Computed values

Q: What does r²SCAN give for CaZrN₂ (R3̄m, no. 166) (at 1.5 GPa)?
A: The lowest zone-center optical phonon frequency (negative if imaginary) is 138.2 cm-1, the lattice thermal conductivity at 300 K, averaged over x, y and z is 14.64 W/(m K), the lattice contribution to the thermal conductivity normal to the c axis at 300 K is 16.77 W/(m K), the c-axis component of the lattice thermal conductivity tensor at 300 K is 10.38 W/(m K) and the average κL at 300 K (isotopically pure) is 15.08 W/(m K).

Task: estimate the GGA-PBEsol result for InCl (indium(I) chloride) (Cmcm, no. 63) (+0.75% biaxial strain parallel to (001)).
Answer: lowest zone-center optical phonon frequency (negative if imaginary) 24.37 cm-1

Q: What does PET-MAD-S 1.6 (machine-learned potential) give for KRhTe2 (P-3m1)?
A: The lowest zone-center optical phonon frequency (negative if imaginary) is 87.97 cm-1, the lattice thermal conductivity at 300 K, averaged over x, y and z is 5.240 W/(m K), the lattice contribution to the thermal conductivity normal to the c axis at 300 K is 6.804 W/(m K), the c-axis component of the lattice thermal conductivity tensor at 300 K is 2.112 W/(m K) and the average κL at 300 K (isotopically pure) is 5.349 W/(m K).

Q: What does MACE-MPA-0 (machine-learned potential) give for Ti₃Ir₂NiAl₃ (P6̄2m, no. 189) (+4.5% biaxial strain parallel to (0001))?
A: The lowest zone-center optical phonon frequency (negative if imaginary) is 58.42 cm-1.